Ge2S4SbScSe (space group Cm, no. 8)
functional: RPA@r2SCAN
enthalpy of formation: -0.73 eV atom⁻¹

AlHfNiZn (space group F-43m, no. 216)
functional: DFT (PBEsol)
enthalpy of formation: -0.43 eV atom⁻¹